Computed values

r²SCAN predicts that CrIrSi2 [P2_1/c, #14] (spin polarisation off) has an atomic volume of 13.2 A^3/atom.

r²SCAN gives Ba3SrZr2Re2O12 [Pn-3m, #224] an atomic volume of 13.9 A^3/atom.

r²SCAN predicts that BaIr6B4 [P6/mmm, #191] has an atomic volume of 14.7 A^3/atom.

r²SCAN predicts that BaZrNbSe5 [P-1, #2] has an atomic volume of 27.1 A^3/atom.

r2SCAN+rVV10 gives GeNb2O7 [Pnna, #52] an atomic volume of 11.0 A^3/atom.

r²SCAN gives CaAl2TaS6 [P-1, #2] an atomic volume of 21.4 A^3/atom.

r2SCAN+U+rVV10 predicts that NiZrSnO6 [P2_12_12_1, #19] has an atomic volume of 11.0 A^3/atom.

r²SCAN predicts that SrZnAl2S5 [C2/m, #12] has an atomic volume of 24.0 A^3/atom.

r²SCAN predicts that Ag3GaSiO5 [P1, #1] has an atomic volume of 14.6 A^3/atom.

HSE06 predicts that Ba2(VO)3(PF6)F12 [R32, #155] has an atomic volume of 34.3 A^3/atom.

r²SCAN predicts that V2NiH6 [P2_1/m, #11] has an atomic volume of 6.6 A^3/atom.

r2SCAN+rVV10 gives ZnCrTiSe3S [P4_1, #76] an atomic volume of 20.4 A^3/atom.

r2SCAN+rVV10 gives HgBe4Se5 [C2, #5] an atomic volume of 19.0 A^3/atom.

r2SCAN+rVV10 predicts that BeSnBi2 [I4/mmm, #139] has an atomic volume of 26.1 A^3/atom.

r²SCAN predicts that Y2Sc3Ni3 [P2_1/c, #14] has an atomic volume of 20.1 A^3/atom.

r²SCAN predicts that Fe5Co6Si4 [P-4m2, #115] has an atomic volume of 11.3 A^3/atom.

r²SCAN predicts that Cu3AlO6 [Ia-3] has an atomic volume of 9.5 A^3/atom.

r²SCAN gives V3Fe5Zn2 [P4/mmm, #123] an atomic volume of 12.7 A^3/atom.

r²SCAN gives PdGaAl [R-3m, #166] an atomic volume of 17.1 A^3/atom.

PBEsol gives In7Si [R-3m, #166] an atomic volume of 25.8 A^3/atom.

r²SCAN gives ScMoO2 [P2_1/m, #11] (spin polarisation off) an atomic volume of 13.4 A^3/atom.

r2SCAN+rVV10 gives CaSn3Ta2O12 [P2/c] an atomic volume of 12.1 A^3/atom.

r²SCAN gives La3Hf4N3 [R-3m, #166] an atomic volume of 19.9 A^3/atom.

r²SCAN gives Sc2InN3 [I4/mmm] an atomic volume of 11.8 A^3/atom.

r2SCAN+rVV10 gives IrAsS3 [P21/c] an atomic volume of 20.7 A^3/atom.

r²SCAN predicts that Co2Ni4B [P2_1/c, #14] has an atomic volume of 9.8 A^3/atom.

r2SCAN+rVV10 gives SrHf2CoP4 [P21/m] an atomic volume of 18.5 A^3/atom.

r2SCAN+rVV10 predicts that MgMn2Rh2P4 [P2_1/m, #11] has an atomic volume of 14.3 A^3/atom.

r²SCAN predicts that W3Co2Al [P21/m] has an atomic volume of 13.8 A^3/atom.

r²SCAN gives Ag2IrWO6 [R3] an atomic volume of 13.6 A^3/atom.

r²SCAN predicts that Zn2O [R-3m] has an atomic volume of 12.9 A^3/atom.

r2SCAN+rVV10 gives Ru2InSb5 [Cc, #9] an atomic volume of 23.1 A^3/atom.